First-principles data

According to DFT-r2SCAN, tetragonal LaY4Mg (space group P4/mmm) has a largest local spin moment inside an integration sphere of 0.30 μ_B.
At the r2SCAN+rVV10 shifted to the HSE06 gap level, C3H4N2O2 (space group C2/c) shows a 589 nm refractive index for polarization 34° off the c-axis of 1.49, a principal refractive index at 589 nm (46° from a) of 1.77 and a n_b(589 nm) of 1.82.
According to DFT-HSE06, Na2TlRuCl8 (space group P2/m) has a theoretical band-gap energy of 1.89 eV.
According to r2SCAN+rVV10, monoclinic CaAsI (space group P21/m) has an E_form of -1.37 eV/atom.
At the r2SCAN+U level, rhombohedral NaBi2MnO6 (space group R3) shows an electron DOS mass m_de of 7.7 m₀, a N_C (300 K) of 5.4e+20 cm⁻³, a splitting between the lowest CB and the next like-spin CB of 1.23 eV, an energy of the opposite-spin conduction band minimum above the CBM of 1.97 eV, a valence-band hole effective mass of 4.5 m₀ and a valence band DOS mass of 7.8 m₀.
According to DFT-r2SCAN, cubic MgNiRhGa (space group F-43m) has a shortest Mg–Ni bond length of 2.58 Å, a shortest Mg–Rh bond length of 2.58 Å and a shortest Ni–Ga bond length of 2.58 Å.
At the DFT-r2SCAN level, orthorhombic NiPd2Te2 (space group Ibam) shows a reflectivity (450 nm) of 51 %, a reflectivity (550 nm) of 58 %, a reflectivity (633 nm) of 61 % and a reflectivity (650 nm) of 61 %.
According to DFT-r2SCAN, tetragonal KNa2IrO4 (space group I-4) has a conduction-band effective mass of 1.30 m₀.
According to DFT-r2SCAN, monoclinic La2Ru2CP2 (space group C2/m) has an avg. Im ε_inter for λ from 800 to 2500 nm of 24.
At the DFT-r2SCAN level, tetragonal HfNi3Pt4 (space group I4/mmm) shows a 5d-projected local density of states at the Fermi level per eV per hafnium atom of 0.33, a 3d-projected local density of states at the Fermi level per eV per nickel atom of 1.43 and a 5d-projected local density of states at the Fermi level per eV per platinum atom of 0.54.
At the DFT-r2SCAN level, tetragonal Cu3Sn (space group I4/mmm) shows a 400–700 nm absorption cross section per volume of a sphere in water in the small-particle limit of 21 μm²/μm³ and a 700–1350 nm absorption cross section per volume of a sphere in water in the small-particle limit of 2.6 μm²/μm³.
According to DFT-r2SCAN, cubic YbPb3 (space group Pm-3m) has a C11 of 69.3 GPa, a C12 of 35.8 GPa and a C44 of 22.1 GPa.
At the DFT-r2SCAN level, Lu2BiO2 (space group I4/mmm) shows a 5d-projected local density of states at the Fermi level per eV per lutetium atom of 0.050, a 4f-projected local density of states at the Fermi level per eV per lutetium atom of 0.001, a 6s-projected local density of states at the Fermi level per eV per bismuth atom of 0.016, a 6p-projected local density of states at the Fermi level per eV per bismuth atom of 0.37 and a 2p-projected local density of states at the Fermi level per eV per oxygen atom of 0.009.
According to DFT-r2SCAN, tetragonal Sc2MgTi (space group P4/mmm) has a 400–700 nm absorption cross section per volume of a sphere in water in the small-particle limit of 20 μm²/μm³ and a 700–1350 nm absorption cross section per volume of a sphere in water in the small-particle limit of 5.3 μm²/μm³.
According to r2SCAN+rVV10, rhombohedral Cs3Bi3NpSe8 (space group R-3m) has a shortest Np–Se bond length of 2.85 Å, a shortest Bi–Se bond length of 2.95 Å and a shortest Cs–Se bond length of 3.57 Å.
According to r2SCAN+U+rVV10 shifted to the HSE06 gap, cubic Cs2WI6 (space group Fm-3m) has an absorption coefficient at 589 nm from direct transitions of 3.9 per μm and a photovoltaic efficiency limit of a 0.5 μm film from direct optical transitions of 20.0 %.